## Zr₂HfS₆ in P3̄1m, two-dimensional structure, 1 layer
HSE06+BSE results
Eb (lowest direct exciton): 0.759 eV
lowest optically allowed excitonic transition energy: 1.979 eV

## orthorhombic GaLaO₃ in Pnma, C_O defect (site 1 of 2), 1 in 24
PBEsol+D3(BJ) results
remark: doubtful: it includes the strain energy of another functional's geometry
substitution energy: 8.66 eV

## Ge3Ga2Si31 in Fmm2, middle pair
HSE06 results
remark: doubtful: it includes the strain energy of another functional's geometry
defect–defect interaction energy (negative if attractive): -0.128 eV

## Ir₂Si(001) slab in Pnma, 7.6 Å film
r2SCAN+SOC results
electron work function: 5.04 eV

## Au₈Sc₅Hf in Cmmm
HSE06 results
E_mix (ref. Sc₃Au₄ and Hf₃Au₄, both I4/mmm): 26.51 meV/atom

## Ga₈Pd₆Mg(0001) slab in R3̄, 10.3 Å film
HSE06 results
remark: doubtful
density of states within about 0.2 eV of the Fermi energy: 0.251 states/eV per atom

## MgIrCuAl in F-43m, neutral Al vacancy, 32-atom cell, from the pure elements
HSE06 results
remark: doubtful: it includes the strain energy of another functional's geometry
defect formation energy: 2.88 eV

## Li2SnO3 in Cmc21, (100) surface, 10.1 Å film
r2SCAN+rVV10 results
electron affinity (EA): 3.69 eV

## MnTi₃O₈ in Cm
r2SCAN+rVV10 results
net magnetic moment μ: 0.25 μB/atom

## Mo₄Zr(100) slab in I4/m, 10.7 Å film
MACE-MPA-0 (machine-learned potential) results
specific surface energy: 2.47 J/m²

## WYB₄(010) slab in Pbam, 5.8 Å film
PBEsol results
specific surface energy: 2.82 J/m²

## Ga₂Ni₂Ba in I4/mmm, neutral V_Ni defect, 25-atom cell
PBEsol results
density of states within about 0.4 eV of the Fermi energy: 0.665 states/eV per atom

## In₂CuPt₉ in P4/mmm, neutral Cᵢ defect, 24-atom cell, from the pure elements
r2SCAN+SOC results
remark: doubtful: it includes the strain energy of another functional's geometry
defect formation energy: 1.50 eV

## C11b PdTi₂(101) slab, 14.7 Å film
mBEEF results
electron work function: 3.25 eV

## Al₂AgAu₂Mg(101̄0) slab in P3̄m1, 11.6 Å film
BLYP results
electron work function: 4.17 eV

## ScSrSb in P4/nmm
PET-OMat-S (machine-learned potential) results
elastic stiffness coefficient c44: 23.01 GPa
Voigt-Reuss-Hill Poisson ratio ν_VRH: 0.252
speed of sound (longitudinal, polycrystalline): 3.825 km/s
polycrystalline shear wave velocity: 2.204 km/s
elastic Debye temperature θD: 233.0 K

## Mo₅Nb₄Ti(110) slab in P4/mmm, 9.0 Å film
HSE06 results
density of states within about 0.2 eV of the Fermi energy: 0.770 states/eV per atom

## Cu₄As(110) slab in I4/m, 8.2 Å film
PBEsol results
density of states within about 0.2 eV of the Fermi energy: 0.342 states/eV per atom

## RuLaSbO₆ in P312
HSE06 results
maximum atom-resolved spin moment: 1.353 Bohr magnetons
harmonic mean of the directional hole effective masses: 2.745 mₑ

## HgC4N2H4Br2 in C2/m, neutral Br vacancy, 26-atom cell
rVV10 results
net μ_spin per cell: 0.928 Bohr magnetons
maximum atom-resolved spin moment: 0.242 Bohr magnetons

## Al₆CuLa₂Si₄ in R3̄m
SG4 results
density of states within about 0.4 eV of the Fermi energy: 0.309 states/eV per atom

## Pt₅MgP in P4/mmm
LDA results
density of states within about 0.4 eV of the Fermi energy: 0.418 states/eV per atom

## Mo3Pd2N in P4132, (001) surface, 8.5 Å film
HSE03 results
density of states within about 0.2 eV of the Fermi energy: 0.601 states/eV per atom

## AlWNb₆ in Pm3̄, Ga_Al defect, 1 in 4
r2SCAN+SOC results
remark: doubtful: it includes the strain energy of another functional's geometry
substitution energy: -0.09 eV

## PuNa₃O₄ in Fmmm, W_Pu defect, 1 in 4
TASK results
net μ_spin per cell: 10 Bohr magnetons
maximum atom-resolved spin moment: 4.045 Bohr magnetons

## Cu₄Ag₃ in R3
LDA results
remark: doubtful: it includes the strain energy of another functional's geometry
formation energy per atom: 0.12 eV/atom

## CsRbCd2P2 in P-3m1, (11-20) surface, 11.0 Å film
HISS results
calculated direct gap Eg,dir: 1.640 eV

## Cr₂C in I4/mcm
PBEsol results
volume: 8.7 Å³ per atom

## tetragonal TiPbO₃, Si_Pb defect, 1 in 8
HSE06 results
substitution energy: 0.28 eV

## Ga₂V₃TaC₂ in P3m1, Fe_V defect (site 1 of 3), 16.7% Fe
PBEsol results
remark: doubtful
net μ_spin per cell: 1.531 Bohr magnetons

## Sn₉La₂Mg in P4/mmm, neutral Mg_Sn defect (site 2 of 4), 24-atom cell, from the pure elements
optB86b-vdW results
remark: doubtful: it includes the strain energy of another functional's geometry
defect formation energy: 0.33 eV

## Ni4In3Bi3 in Pm
HSE06 results
formation energy per atom: -0.01 eV/atom